First-principles data

Zr$_2$TaGe$_2$(100) (P4/mbm), t$_{film}$ = 10.4 Å / DFT (r2SCAN) / work function 3.79 eV
YScAuAg (F-43m), neutral scandium-on-gold antisite, relative to the pure elements, supercell of 32 atoms / hybrid DFT (HSE06) (remark: doubtful: it includes the strain energy of another functional's geometry) / E$_{form}$ 2.49 eV
MoIr$_2$Al(110) (P4/mmm), t$_{film}$ = 6.0 Å / hybrid DFT (HSE06) (remark: doubtful: it includes the strain energy of another functional's geometry) / surface energy γ 3.16 J/m2
Ni$_6$SnSe$_2$ (Cm), gallium atom occupying a tin lattice site, 1 in every 4 substituted / SOGGA / density of electronic states g(E) within roughly 0.4 eV on either side of the Fermi level 0.723 states/eV per atom